Calculated properties

Sr₂AgIn₃ (Cm) / GGA-PBEsol (remark: without LO-TO splitting) / maximum zone-center phonon frequency (no LO-TO splitting) 146 cm^-1
Cu₂Ga₂O₅ (R3m) / HSE (remark: doubtful: it includes the strain energy of another functional's geometry) / heat of formation -1.13 eV/atom